Computed values

| Crystal | Space group | Case | Theory | Result |
|---|---|---|---|---|
| ScV2B6 | #191 | - | OFR2 | D(E) averaged from about 0.4 eV below to about 0.4 eV above EF 0.326 states/eV per atom |
| CaYTeSe | #160 | neutral point defect N_i, 28 atoms per supercell | rMS-RPBEl | D(E) averaged from about 0.4 eV below to about 0.4 eV above EF 0.294 states/eV per atom |
| Cu2HfP2 | P-3m1 | Ta substituting for Hf, 1 in 6 | DFT (LDA) | D(E) averaged from about 0.4 eV below to about 0.4 eV above EF 0.231 states/eV per atom |
| Nb6C3N | R3 | P substituting for C (site 1 of 3), 1 in 12 | r2SCAN+SOC | D(E) averaged from about 0.4 eV below to about 0.4 eV above EF 0.414 states/eV per atom |
| Ti2Ir6B | #225 | neutral point defect V_B, 36 atoms per supercell | DFT-HSE06 | D(E) averaged from about 0.4 eV below to about 0.4 eV above EF 0.252 states/eV per atom |
| nine-layer rhombohedral BaRuO3 | - | point defect Al_Ru (site 1 of 2), 1 of 6 replaced | HSE12 | D(E) averaged from about 0.4 eV below to about 0.4 eV above EF 0.221 states/eV per atom |
| Sc5SiSe2S2 | #12 | - | DFT-r2SCAN | D(E) averaged from about 0.4 eV below to about 0.4 eV above EF 0.441 states/eV per atom; Hill-averaged shear modulus GH 57.70 GPa; isotropic Young's modulus in the Voigt–Reuss–Hill (VRH) scheme 142.6 GPa; mixing energy relative to Sc5SiSe4 and Sc5SiS4 in the I4/m structure 9.850 meV atom⁻¹; Voigt-Reuss-Hill Poisson ratio ν_VRH 0.235; polycrystalline longitudinal sound velocity 6.403 km/s |
| RhSb3Se8 | R-3m | - | rMS-RPBEl | D(E) averaged from about 0.4 eV below to about 0.4 eV above EF 0.383 states/eV per atom |
| Co3Al4 | #160 | point defect Ni_Co (site 3 of 3), 8.33% Ni doping | DFT-r2SCAN | D(E) averaged from about 0.4 eV below to about 0.4 eV above EF 0.535 states/eV per atom; electron spin polarization in an energy window around EF -41.19 %; net spin magnetic moment per cell 16.09 μ_B; largest atomic spin magnetic moment 1.740 μ_B |
| ScHfRhZn | #99 | point defect Al_Zn, 1 of 8 replaced | DFT-PBEsol | D(E) averaged from about 0.4 eV below to about 0.4 eV above EF 0.673 states/eV per atom |
| Pt3Ag2 | #1 | neutral point defect V_Ag (site 2 of 4), 30 atoms per supercell | r2SCAN+SOC | D(E) averaged from about 0.4 eV below to about 0.4 eV above EF 0.809 states/eV per atom |
| Sc4CSe3 | #65 | - | WC | D(E) averaged from about 0.4 eV below to about 0.4 eV above EF 0.373 states/eV per atom |